Computed values

- amorphous Sn11Te89: r2SCAN with HSE06's shift (remark: a learned potential made the glass) refractive index at 1550 nm 5.413
- amorphous Si34Sn7Te59: r2SCAN with HSE06's shift (remark: a learned potential made the glass) refractive index at 1550 nm 3.197
- amorphous Si40As20Se40: r2SCAN with HSE06's shift (remark: a learned potential made the glass) refractive index at 1550 nm 2.602
- amorphous Sb57In8Te35: r2SCAN with HSE06's shift (remark: a learned potential made the glass) refractive index at 1550 nm 6.002
- amorphous As20Ge16Te35Se29: r2SCAN with HSE06's shift (remark: a learned potential made the glass) refractive index at 1550 nm 3.487
- amorphous Ge30Se36Te34: r2SCAN with HSE06's shift (remark: a learned potential made the glass) refractive index at 1550 nm 3.214
- amorphous Ge26In8Te35Se31: r2SCAN with HSE06's shift (remark: a learned potential made the glass) refractive index at 1550 nm 3.576
- amorphous Ge34S66: r2SCAN with HSE06's shift (remark: a learned potential made the glass) refractive index at 1550 nm 2.140
- amorphous Sb19As11Te70: r2SCAN with HSE06's shift (remark: a learned potential made the glass) refractive index at 1550 nm 5.044
- amorphous Ge30Se52Te13S5: r2SCAN with HSE06's shift (remark: a learned potential made the glass) refractive index at 1550 nm 2.617
- amorphous As8Sb8Te84: r2SCAN with HSE06's shift (remark: a learned potential made the glass) refractive index at 1550 nm 4.951
- amorphous In20Se46S20Te14: r2SCAN with HSE06's shift (remark: a learned potential made the glass) refractive index at 1550 nm 3.088